Task: estimate the DFT (PBE) result for wurtzite ZnS (space group P63mc) (started as wurtzite) (remark: doubtful: it includes the strain energy of another functional's geometry).
Answer: energy relative to the P63mc (form 1) structure 2.41 meV/atom

Task: estimate the rSCAN result for 2H-SiC (space group No. 186) (B4-type starting model) (remark: doubtful: it includes the strain energy of another functional's geometry).
Answer: energy relative to the P63mc (form 1) structure 3.72 meV/atom